Computed values

Formula, System, Theory, Mean coordination bond length ⟨Cr–N(ring)⟩ [angstrom], Average Cr–OH₂ bond length [angstrom], Number of H-bonds donated by the solute to the outer waters, Number of HOH···solute hydrogen bonds from the outer waters
aqueous [Cr(C3H4N2)2(H2O)4]³⁺, "octahedral, quartet, ligand bound by 2 ring N, protonated at ring N ×2; ligand, in any protonation state: imidazole", B3LYP-D4/C-PCM with 12 explicit outer waters, 2.037, 2.004, 9, 1